First-principles data

Formula & Symmetry & System & Method & Longitudinal elastic constant supplied to AMSET [GPa] \\
\hline
NiZnO$_3$ & R$\bar{3}$ & temperature: 600, bands: hse06, carriers: electrons, doping: 21 & strained cells' stresses (r²SCAN+U) & 294 \\
MoSBr & F$\bar{4}$3m & temperature: 900, bands: hse06, carriers: electrons, doping: 19 & strained cells' stresses (r²SCAN) & 107 \\